{"compound": "Ga3P2As", "space_group": "P63mc", "system": "neutral vacant As site, 36-atom cell", "method": "PBEsol+D3(BJ)", "remark": "doubtful", "net μ_spin per cell [μB]": 0.481, "maximum site-projected spin moment [μB]": 0.046}
{"compound": "NbBr2I2", "space_group": "Immm", "method": "GW (G0W0 from r2SCAN)", "calculated largest spacing between adjacent energy levels near the Fermi level [eV]": 1.728, "calculated occupied-unoccupied gap [eV]": 1.728}
{"compound": "MgLaSi2", "space_group": "I41/amd", "system": "(110) surface, 7.6 Å film", "method": "DFT (r2SCAN)", "avg. NN distance rNN [Å]": 2.616, "extent of the slab's atomic coordinates along the surface normal [Å]": 6.083, "smallest interatomic separation [Å]": 2.279}
{"compound": "IrZn8", "system": "(100) film, about 8 Å thick ({110} on the underlying cubic axes), with Ag for the outermost Zn", "method": "optPBE-vdW", "calculated electronic band gap [eV]": 0.00}
{"compound": "Pd2AgZn", "space_group": "Fm-3m", "method": "hybrid DFT (HSE06)", "density of states N(E) averaged over approximately EF ± 0.4 eV [states/eV per atom]": 0.173}
{"compound": "RbHoS2", "space_group": "R-3m", "system": "(11-20) surface, 6.0 Å film", "method": "DFT (r2SCAN)", "remark": "not the ground state", "maximum site-projected spin moment [μB]": 3.954}
{"compound": "Sc2PbZrO6", "space_group": "Pmn21", "system": "S substitutional on O (site 1 of 4), 1 in 24", "method": "DFT (PBEsol)", "ΔE_sub [eV]": 3.57}
{"compound": "WMoGe2", "space_group": "P-6m2", "system": "(11-20) surface plane, 11.1 Å film", "method": "TASK", "work function Φ [eV]": 4.30}
{"compound": "SrZnIn3", "space_group": "Fmm2", "method": "r2SCAN+SOC", "density of states N(E) averaged over approximately EF ± 0.4 eV [states/eV per atom]": 0.278}
{"compound": "SrMn2F6", "space_group": "C2/m", "system": "(010) surface plane, 8.1 Å film", "method": "hybrid DFT (HSE06)", "remark": "not the ground state", "electron affinity (EA) [eV]": 1.77}
{"compound": "Sc2TiZn3", "space_group": "P4/mmm", "system": "(110) surface plane, 6.9 Å film", "method": "DFT (r2SCAN)", "surface energy per unit area [J/m2]": 1.55}
{"compound": "CaWO4", "space_group": "C2/c", "system": "Mn substituting for W, 1 in 4", "method": "rSCAN", "calculated largest spacing between adjacent energy levels near the Fermi level [eV]": 1.194, "calculated occupied-unoccupied gap [eV]": 0.417}
{"compound": "BaScAuSe3", "space_group": "P21/m", "system": "(010) surface plane, 10.2 Å film", "method": "HISS", "calculated minimum direct energy gap [eV]": 2.310}
{"compound": "MnCu3Te4", "space_group": "P-43m", "method": "PBEsol+DMFT", "largest long-lived d-shell local moment in the paramagnetic state [μB]": 3.180, "largest instantaneous d-shell magnetic moment [μB]": 3.462}
{"compound": "MgCu6Al", "space_group": "P-6m2", "system": "Hg substitutional on Al, 1 in 6", "method": "hybrid DFT (HSE06)", "ΔE_sub [eV]": 0.94}
{"compound": "Ti5GeSi2", "space_group": "Ama2", "system": "neutral Ti-on-Ge antisite, 32-atom cell", "method": "r2SCAN+rVV10", "density of states N(E) averaged over approximately EF ± 0.4 eV [states/eV per atom]": 0.718}